At the r²SCAN+rVV10 level, thiophene adsorbed on Si(100)-(2×1), with one Cl on each dimer atom (coverage 0.85 per nm², intact) shows a shortest nonbonded distance from adsorbate S to surface Cl of 3.71 Å.